First-principles data

cubic FI₃Rb₄ [Pm3̄m] by WC (remark: doubtful: it includes the strain energy of another functional's geometry) → mixing enthalpy with respect to Fm3̄m RbI and Fm3̄m RbF 134.8 meV atom⁻¹